Calculations on a loss peak (mostly the O-H stretch of weakly hydrogen-bonded OH bonded to Si) in the infrared difference spectrum (after less before, reacting groups only, field normal to the surface, 20 cm-1 line width) of the step Ge-O-H* + HfCl4 → Ge-O-HfCl3* + HCl (earlier: GeCl4 binds at O-H and loses Cl as HCl, then H2O replaces the grafted group's Cl with OH, releasing HCl (three times)) on α-cristobalite SiO2(101) slab bearing 4.9 single silanols (≡Si-OH) per square nanometer of surface (supercell cross-section 1.6 nm²) with r²SCAN+rVV10 (remark: not checked against measurements; the product may have lower forms) yield an IR intensity loss per cell (equivalent single line of the same peak height) of 19 km/mol. With r²SCAN+rVV10, we obtain for a loss peak (mostly the umbrella of CH3 bonded to C; the lower in wavenumber of 2 such) in the infrared difference spectrum (after less before, reacting groups only, field normal to the surface, 20 cm-1 line width) of the step Et* → CH2=CH2* + H* (earlier: Et is adsorbed alone) on adsorbate-free Mo(110) (supercell cross-section 1.1 nm²) (remark: not checked against measurements; the product may have lower forms) an IR intensity loss per cell (equivalent single line of the same peak height) of 3.5 km/mol.